crystal & system & theory & remark & result \\
\hline
reaction N2H4* → 2 NH2* on Mo(321) precovered with 1.2 PhEt per nm² & 1.67 nm² cell, PhEt: ethylbenzene & rev-vdW-DF2 & this method missed its lab check on clean surfaces' barriers; any barrier to entering the layer is left out & energy of the transition state relative to the gas-phase reactant -1.56 eV \\
gaseous MnCp(C2Me2)(CO) & name: (2-butyne)(carbonyl)(cyclopentadienyl)manganese & B2GP-PLYP-D3(BJ)//ωB97X-D3(BJ) & not checked against measurements; a ground state's spin is unsure; spin-contaminated & vertical ionization energy 6.21 eV; adiabatic ionization energy 5.90 eV; adiabatic electron affinity 0.23 eV \\